First-principles data

Calculations on a carbon-on-silicon antisite paired with interstitial carbon in 4H-SiC in P63mc (4H polytype, charge +1, spin 1/2, on the quasi-cubic site of Si, about Cs symmetry, nucleus: Si with 4 C at 1.87 to 1.89 Å, 2.75 Å from the atom with the most spin, mean of 2 alike) with PBEsol on HSE06 geometries yield a N↑ − N↓ in the atom's Voronoi cell of 0.029 electrons. Calculations on hafnium-site magnesium paired with hafnium-site magnesium in o-HfO2 in Pca21 (charge -1, spin 1/2, about C1 symmetry, nucleus: O with 1 O at 1.33 Å, 2 Mg at 2.25 to 2.30 Å and 1 Hf at 2.50 Å, 1.33 Å from the atom with the most spin) with r2SCAN on HSE06 geometries (remark: this charge is never the stable one; the electron may be partly the host's own) yield a N↑ − N↓ in the atom's Voronoi cell of 0.395 electrons. With r2SCAN on HSE06 geometries, we obtain for a substitutional germanium atom paired with the copper interstitial in diamond cubic Si in Fd-3m (charge 0, spin 1/2, about C2v symmetry, nucleus: Si with 4 Si at 2.35 Å, 4.77 Å from the atom with the most spin, mean of 2 alike) (remark: probably depends on the cell's size) a N↑ − N↓ in the atom's Voronoi cell of 0.030 electrons.